DFT results

optPBE-vdW run on Mg4Pd9AuP4 in Cmmm, middle pair (remark: doubtful: it includes the strain energy of another functional's geometry) finished: pairwise interaction energy ΔE_int (positive = repulsive) = -0.010 eV